First-principles data

compound	space group	case	functional	remark	result	lab value
chromium monophosphide	I4₁md	-	HSE06 hybrid DFT	-	computed electronic band gap 0.00 eV	-
Sn₂Pb₃Se₅	-	film, in (010) orientation,, slab thickness ca. 9 Å, Miller indices {100} in the underlying cubic lattice, Ge substitution at the outermost Sn positions	HSE12+SOC	-	computed smallest direct gap 0.507 eV	-
Al₃Fe₆Zr₂Hf	Immm	-	MACE-MPA-0 (machine-learned potential)	-	E_f -0.29 eV per atom	-
Cu₂Ti	Cmcm	-	PBEsol+DMFT	-	maximum long-time d-shell magnetic moment in the paramagnetic phase 0.314 μ_B; instantaneous d-shell moment (maximum over sites) 1.691 μ_B; quasiparticle mass renormalisation 1.363	-
Al₅P₃As₂ (100)	C2	8.8 Å thick film	DFT (PBEsol)	-	E_vac − E_VBM 5.16 eV	-
Ni₅PtGeSi₅	Pm	point defect Bᵢ×, 24-atom supercell	r2SCAN meta-GGA	-	DOS within ~0.4 eV of EF 0.315 states/eV per atom	-
Ga₂ScLa	Fm3̄m	point defect Hᵢ×, 32-atom supercell, referenced to the pure elements	rev-vdW-DF2	doubtful: it includes the strain energy of another functional's geometry	E_f 0.17 eV	-
Ni₂SrF₆ (112̄0)	P3̄1m	10.4 Å thick film	DFT (PBEsol)	-	EA 4.93 eV	-
orthorhombic CZSiS	-	point defect Ga_Si, on 1 of 4 sublattice sites	r²SCAN+D3(BJ)-ATM	-	computed widest DOS gap near the Fermi level EF 1.863 eV; computed occupied-unoccupied gap 0.000 eV	undoped Cu2ZnSiS4 (orthorhombic, wurtzite-derived, Pmn21): band gap 3.25 eV
KAu3Sn3	Pmmn	-	r2SCAN meta-GGA	-	DOS within ~0.4 eV of EF 0.322 states/eV per atom	-
Fr₄OCl₂ (100)	I4/mmm	8.7 Å thick film	N12	-	EA 1.64 eV	-
Hg₄RbK₃Cs₄Te₄	P222	-	DFT (PBEsol)	-	computed electronic band gap 1.78 eV	-
Al₅InP₄Sb₂	P3m1	point defect Va_Al× (site 1 of 5), 48-atom supercell, referenced to the pure elements	HSE06 hybrid DFT	doubtful: it includes the strain energy of another functional's geometry	E_f 4.29 eV	-
Ta₂CN	Cmc2₁	-	PET-OMAD-S (machine-learned potential)	-	average volume per atom 10.9 Å³ per atom	-
3R-CuScO₂	-	point defect As_O, 3.85% As substitution	DFT (PBEsol)	-	⟨dNN⟩ at the dopant site 2.223 angstrom; volumetric strain based on volume per atom 1.028 %	-
Pt₂HfS₃Se₃	P3m1	point defect Sb_Se (site 2 of 3), on 1 of 12 sublattice sites	DFT-LDA	doubtful	net magnetic moment of the simulation cell (spin only) 0.000 μ_B; largest on-site spin moment 0.000 μ_B	-
Ga₅InN₅Sb	P3m1	point defect C_N (site 3 of 5), on 1 of 15 sublattice sites	r²SCAN+SOC	-	substitutional energy 2.80 eV	-
K4InBr5	I4/m	-	HSE06 hybrid DFT	-	unit cell dimension a 10.56 angstrom; cell length c 6.667 angstrom; density 2.994 g/cm3; average nearest-neighbour interatomic distance 3.329 angstrom; Br–neighbour distance averaged over the 6 closest atoms 3.338 angstrom	-
Cs₂TeO₂F₄	C2/m	point defect Va_Cs×, 36-atom supercell, referenced to the pure elements	r²SCAN+rVV10	doubtful: it includes the strain energy of another functional's geometry	E_f 6.34 eV	-
MnRhCoSi	F-43m	-	MACE-MPA-0 (machine-learned potential)	-	bulk modulus K 206 GPa	-
germanium(II) sulfide	P6₃mc	2D sheet, 2-layer stack	rVV10	-	cleavage energy Ecl 0.58 J m-2	-
AgTiZr	P4/nmm	-	SevenNet-l3i5 (machine-learned potential)	-	average volume per atom 19.3 Å³ per atom	-
CoIrLaP₂	I4̄m2	-	r²SCAN+SOC	-	DOS within ~0.4 eV of EF 0.587 states/eV per atom	-
Sr3PbCu2O6	C2	-	vdW-DF-cx	doubtful: it includes the strain energy of another functional's geometry	energy of mixing ΔE_mix (reference states: Sr₂CuO₃ and Pb₂CuO₃, both in space group Immm) -10.88 meV per atom	-